First-principles data

compound, system, functional, remark, 0 K thermochemical limit for the reaction [eV]
gas-phase dissociative electron attachment e⁻ + AlCl2(dmp) → AlCl2 + dmp⁻, dmp: 3-dimethylaminopropyl, CCSD(T)//ωB97X-D3(BJ), not checked against measurements, 4.78
gas-phase dissociative electron attachment e⁻ + Pd(OH)(dmap) → Pd(dmap)⁻ (rearranged) + OH, dmap: 1-dimethylamino-2-propoxo, r²SCAN-D4//ωB97X-D3(BJ), not checked against measurements, 2.35
the gas-phase dissociative ionization e⁻ + NbCl5(C2H4) → NbCl5 + C2H4⁺ + 2 e⁻, -, B2GP-PLYP-D3(BJ)//ωB97X-D3(BJ), not checked against measurements, 10.58
gas-phase dissociative electron attachment e⁻ + TiCl3(hfac) → TiCl3⁻ + hfac, hfac: hexafluoroacetylacetonato, B2GP-PLYP-D3(BJ)//ωB97X-D3(BJ), not checked against measurements, 2.13
gas-phase dissociative ionization e⁻ + P(NH2)(NHtBu)2 → P(NHtBu)2 + NH2⁺ + 2 e⁻, -, B2GP-PLYP-D3(BJ)//ωB97X-D3(BJ), not checked against measurements, 14.43
gas-phase dissociative ionization e⁻ + TiF4(NCMe) → TiF4⁺ + MeCN + 2 e⁻, NCMe: acetonitrile, CCSD(T)//ωB97X-D3(BJ), not checked against measurements; some of this molecule's thresholds have a large triples correction, 15.04
the gas-phase ion-pair formation e⁻ + AlMe2(iPr-amd) → AlMe(iPr-amd)⁺ + CH3⁻ + e⁻, "iPr-amd: N,N'-diisopropylacetamidinato", PBE0-D3(BJ)//ωB97X-D3(BJ), not checked against measurements, 8.43
gas-phase dissociative ionization e⁻ + W(CO)4(NMe3) → W(CO)4⁺ + NMe3 + 2 e⁻, -, PBE0-D3(BJ)//ωB97X-D3(BJ), not checked against measurements, 9.96
gas-phase ion-pair formation e⁻ + PGMEA → CH3OCH2CH(CH3)OCO⁺ (as loosely held pieces) + CH3⁻ + e⁻, parent molecule: 1-methoxy-2-propyl acetate, CCSD(T)//ωB97X-D3(BJ), not checked against measurements, 9.82
electron-induced heterolysis WCl5(SH) → WCl5⁺ + SH⁻ in the gas phase, -, CCSD(T)//ωB97X-D3(BJ), not checked against measurements; some of this molecule's thresholds have a large triples correction, 7.79
gas-phase dissociative electron attachment e⁻ + FeCpMe(CO)2 → FeCp(CO)2⁻ + CH3, -, B2GP-PLYP-D3(BJ)//ωB97X-D3(BJ), not checked against measurements; the double hybrid and the other functionals disagree, -0.64
gas-phase dissociative ionization e⁻ + SbMe2Ph → SbMePh⁺ + CH3 + 2 e⁻, -, B2GP-PLYP-D3(BJ)//ωB97X-D3(BJ), not checked against measurements, 9.39
gas-phase dissociative ionization e⁻ + ScH(NEtMe)2 → Sc(NEtMe)2 + H⁺ + 2 e⁻, -, PBE0-D3(BJ)//ωB97X-D3(BJ), not checked against measurements, 16.65
gas-phase dissociative electron attachment e⁻ + Ni(OH)(hfac) → Ni(hfac)⁻ + OH, hfac: hexafluoroacetylacetonato, r²SCAN-D4//ωB97X-D3(BJ), not checked against measurements; the double hybrid and the other functionals disagree; a ground state's spin is unsure, 1.90
the gas-phase dissociative ionization e⁻ + LaCl3(CO) → LaCl2(CO)⁺ + Cl + 2 e⁻, -, B2GP-PLYP-D3(BJ)//ωB97X-D3(BJ), not checked against measurements, 11.15
gas-phase dissociative ionization e⁻ + ScCl2(OSiMe3) → ScCl(OSiMe3)⁺ (rearranged) + Cl + 2 e⁻, -, ωB97M-V//ωB97X-D3(BJ), not checked against measurements, 11.33
gas-phase ion-pair formation e⁻ + MnCp(CO)2(PF3) → MnCp(CO)2⁺ + PF3⁻ + e⁻, -, PBE0-D3(BJ)//ωB97X-D3(BJ), not checked against measurements; the double hybrid and the other functionals disagree; a ground state's spin is unsure, 8.87
the gas-phase dissociative ionization e⁻ + SnH3(SMe) → SnH3 + SMe⁺ (rearranged) + 2 e⁻, -, B2GP-PLYP-D3(BJ)//ωB97X-D3(BJ), not checked against measurements, 10.82
gas-phase dissociative ionization e⁻ + BCl2(dmae) → BCl(dmae) + Cl⁺ + 2 e⁻, dmae: 2-dimethylaminoethoxo, CCSD(T)//ωB97X-D3(BJ), not checked against measurements, 18.05
gas-phase dissociative electron attachment e⁻ + CrCp(NH2) → Cr(NH2) + Cp⁻, -, ωB97M-V//ωB97X-D3(BJ), not checked against measurements, 1.73
gas-phase ion-pair formation e⁻ + Ru(NH2)(hfac)(CO)2 → Ru(NH2)(CO)2⁺ + hfac⁻ + e⁻, hfac: hexafluoroacetylacetonato, r²SCAN-D4//ωB97X-D3(BJ), not checked against measurements; a ground state's spin is unsure, 7.71
gas-phase dissociative ionization e⁻ + W(CO)4(NCMe) → W(CO)4⁺ + MeCN + 2 e⁻, NCMe: acetonitrile, ωB97M-V//ωB97X-D3(BJ), not checked against measurements; far from the other functionals, 9.50
gas-phase dissociative electron attachment e⁻ + InMe3(C2H4) → InMe2(C2H4)⁻ (as loosely held pieces) + CH3, -, B2GP-PLYP-D3(BJ)//ωB97X-D3(BJ), not checked against measurements, 1.59
gas-phase dissociative ionization e⁻ + Nb(iPr)F4 → NbF4⁺ + iPr + 2 e⁻, -, PBE0-D3(BJ)//ωB97X-D3(BJ), not checked against measurements, 10.21
reaction Cr(CO)4(OH2)(g) + e⁻ → Cr(CO)4(g) + H2O⁺(g) + 2e⁻, -, r²SCAN-D4//ωB97X-D3(BJ), not checked against measurements, 13.45
gas-phase dissociative ionization e⁻ + InCl2(NEtMe) → InCl(NEtMe) + Cl⁺ + 2 e⁻, -, CCSD(T)//ωB97X-D3(BJ), not checked against measurements, 16.65
the gas-phase dissociative ionization e⁻ + Co(OAc)3 → Co(OAc)2⁺ + OAc + 2 e⁻, -, B2GP-PLYP-D3(BJ)//ωB97X-D3(BJ), not checked against measurements; an electronic state is unsure, 10.70
gas-phase dissociative ionization e⁻ + SiBr(NMe2) → SiBr + NMe2⁺ (rearranged) + 2 e⁻, -, ωB97M-V//ωB97X-D3(BJ), not checked against measurements, 9.79
gas-phase dissociative ionization e⁻ + P(NEt2)2(OH) → P(NEt2)2 + OH⁺ + 2 e⁻, -, PBE0-D3(BJ)//ωB97X-D3(BJ), not checked against measurements, 16.92
gas-phase dissociative ionization e⁻ + BMe2(SiMe3) → BMe(SiMe3) + CH3⁺ + 2 e⁻, -, PBE0-D3(BJ)//ωB97X-D3(BJ), not checked against measurements, 14.12
CrCl4⁻ formation by electron attachment to gas-phase CrOCl4 with loss of a neutral oxygen atom, -, CCSD(T)//ωB97X-D3(BJ), not checked against measurements; a large triples correction, -1.60
gas-phase ion-pair formation e⁻ + AsCl2(hmds) → AsCl2⁻ + hmds⁺ (rearranged) + e⁻, hmds: bis(trimethylsilyl)amido, ωB97M-V//ωB97X-D3(BJ), not checked against measurements; a ground state's spin is unsure, 7.00